DFT results

With LDA, we obtain for a neutral Si vacancy (site 3 of 7) in GeSi7 (P3m1) (32-atom cell, Ge-rich) (remark: doubtful: it includes the strain energy of another functional's geometry) a defect formation energy of 2.72 eV. Calculations on a neutral vacant oxygen site (4-fold site) in rhombohedral LiNaNb2O6 (R3) (40-atom host supercell, chemical potentials taken from the elemental phases) with MACE-MPA-0 (machine-learned potential) yield a defect formation energy of 4.29 eV. Calculations on a neutral Zr vacancy (site 1 of 2) in HfZr3O8 (Pmm2) (24-atom cell, from the pure elements) with MACE-MPA-0 (machine-learned potential) yield a defect formation energy of 15.28 eV. With r2SCAN, we obtain for a neutral tin-on-germanium antisite (site 3 of 5) in triclinic Ge5Si5Sn4 (P1) (28-atom host supercell, chemical potentials taken from the elemental phases) (remark: doubtful: it includes the strain energy of another functional's geometry) a defect formation energy of 0.13 eV. With LDA, we obtain for a neutral vacant silicon site (site 1 of 4) in orthorhombic Si5Sn3 (Amm2) (32-atom simulation cell, Si-rich chemical potentials) (remark: doubtful: it includes the strain energy of another functional's geometry) a defect formation energy of 1.73 eV. Calculations on a neutral vacant zinc site in tetragonal GeSe4Tl2Zn (I-42m) (32-atom host supercell, chemical potentials taken from the elemental phases) with PBEsol yield a defect formation energy of 2.53 eV. With PBEsol, we obtain for a neutral vacant zirconium site in monoclinic zirconium oxide (P21/c) (24-atom simulation cell, Zr-rich chemical potentials) (remark: doubtful: it includes the strain energy of another functional's geometry) a defect formation energy of 16.51 eV. With LAK, we obtain for a neutral Al vacancy in InAlSb2 (P-4m2) (32-atom cell, from the pure elements) (remark: doubtful: it includes the strain energy of another functional's geometry) a defect formation energy of 1.83 eV. Calculations on a neutral tin-on-magnesium antisite (site 1 of 7) in orthorhombic Mg14SbSn (Amm2) (32-atom host supercell, chemical potentials taken from the elemental phases) with MACE-MPA-0 (machine-learned potential) yield a defect formation energy of -0.39 eV. Calculations on a neutral S vacancy (site 5 of 6) in WMo3S6Se2 (P3m1) (36-atom cell, from the pure elements) with PET-OMat-S+D3(BJ) (machine-learned potential) yield a defect formation energy of 3.42 eV. With r2SCAN, we obtain for a neutral vacant indium site (site 3 of 6) in monoclinic As5In6Sb (Pm) (24-atom host supercell, chemical potentials taken from the elemental phases) (remark: doubtful) a defect formation energy of 3.69 eV. With PBE, we obtain for a neutral interstitial oxygen atom in trigonal CN2Nb2W (P3m1) (24-atom host supercell, chemical potentials taken from the elemental phases) a defect formation energy of 3.75 eV.